At the one-shot HSE06 on r²SCAN+rVV10 orbitals and geometries level, a free-standing (100) film of 6 cation layers cut from brookite (Pbca) TiO2 (indexed on a 9.2 × 5.4 × 5.1 Å cell, with 1 H2O taken up on each face per 28 Å² cell) (remark: not checked against measurements; sensitive to the arrangement of H; the k-mesh can miss a band edge) shows a mean ionization potential (IP) of the top and bottom surfaces of 8.20 eV.